DFT results

Q: What does r²SCAN give for In at the coincidence boundary between Cu (001) and TiN (001) (one solute per 0.83 nm² of interface, lattice-matched at 13:9 surface cells with a 33.7° twist, mismatch strain of 1.5% and 1.5% taken up by TiN) (remark: this method missed its lab check; an idealized interface, with no sites tried inside the TiN)?
A: The free-surface minus interface segregation energy per solute atom (Rice-Wang, negative = embrittling), with the solute on the TiN fracture surface is 1.21 eV and the areal change in work of separation caused by the solute (negative if embrittling), solute on the TiN fracture surface is 0.23 J/m2.

Q: What does r2SCAN+rVV10 give for a C atom (in C5H7O; bonded to 3 H and C; one of 2 alike) of reacted acetylacetone (enol) (split into C5H7O (on Ti), O (on Ti) and H (on Ti)) on uncovered (0001) face of titanium (adsorption density 0.84 nm⁻²) (remark: other products may be lower)?
A: The shortest C-H bond distance is 1.09 Å, the largest bond length d(C–H) is 1.10 Å, the C–C bond length is 1.51 Å and the Δz above the uppermost heavy atom of the adsorbate-free surface is 2.8 Å.

Task: estimate the rev-vdW-DF2 on r2SCAN+rVV10 geometries result for the reaction Ge-S + H2 → Ge-H + H-S of one molecule with one Ge-S bond in non-crystalline GeS2 (for cleavage of one 2.33 Å bond selected for a low transition-state energy, where the attacked Ge has 4 S neighbors and the departing S has 3 Ge neighbors, with angles of 76° and 81° to the bond at that S) (remark: not checked against measurements; a learned potential made the glass).
Answer: relative energy ΔE of the reactant complex (free gas + empty glass = 0) -0.05 eV

Q: What does ωB97M-V//ωB97X-D3(BJ) give for the product complex of the vapor-phase ligand redistribution TaHI4 + AlH3 → TaH2I3 + AlH2I (spin-zero state) (remark: not checked against measurements)?
A: The ΔH_298 with respect to the isolated reactants is -133.2 kJ mol⁻¹.

Task: estimate the HISS result for a vacancy–C defect pair (V_Ga–C_As) in ZB gallium monoarsenide (total magnetization (μB): 1 for q = -1, 2 for q = -2, metastable minimum for q = -1) (remark: may be a broken-symmetry spin state; the pair isn't bound at some charges; other motions may carry the capture; the carrier changes its orbital on the way; from an extrapolated curve; such barriers missed their lab check, and real ones can be far lower).
Answer: Marcus barrier for electron capture in charge state -1 0.56 eV

Task: estimate the HSE06 result for an Ag-on-Ga substitution in AlGa3P4 (P-43m, cubic) (atomically ordered alloy) (remark: less sure for a partly filled d or f shell; a charge may not be stable).
Answer: E(+1/0) - E_VBM 0.03 eV and E_CBM - E(+1/0) 2.26 eV

Task: estimate the r2SCAN on HSE06 geometries result for Mg on Al's site next to N on O's site in alpha-Al2O3 (R-3c) (charge +1, spin 1/2, about C1 symmetry, nucleus: Al with 5 O at 1.86 to 1.96 Å and 1 N at 2.06 Å, 2.06 Å from the atom with the most spin) (remark: the isotropic part lacks core polarization).
Answer: ²⁷Al Fermi contact coupling A_iso -18.5 MHz and axial part b of the aluminum-27 hyperfine interaction (A∥ = A_iso + 2b) 1.04 MHz

Q: What does r2SCAN+rVV10 on rescaled r2SCAN geometries give for migration of the B interstitial in AlTi2N (P63/mmc, hexagonal) (remark: not checked against measurements)?
A: The migration barrier for 3D diffusion without ZPE correction is 5.12 eV and the migration energy E_m for three-dimensional diffusion including r2SCAN ZPE is 5.16 eV.